Calculated properties

1. TaGe₂ (I4/mmm, no. 139), pressure: 3 GPa: WC+SOC D(E) averaged from about 0.2 eV below to about 0.2 eV above EF 0.267 states/eV per atom, mean Fermi speed 7.836 10⁵ m/s